- zinc-blende GaAs (F-43m), Ir on Ga's site, charge +1, spin 1/2, about C3v symmetry, nucleus: As with 4 Ga at 2.45 to 2.46 Å, 6.14 Å from the atom with the most spin, mean of 3 alike: HSE06 (remark: sensitive to the k-mesh; the isotropic part lacks core polarization; in a test radical the isotropic part was over 25% off the all-electron value) isotropic ⁷⁵As hyperfine coupling a 42.6 MHz, axial ⁷⁵As hyperfine coupling b (A∥ = a + 2b) 5.39 MHz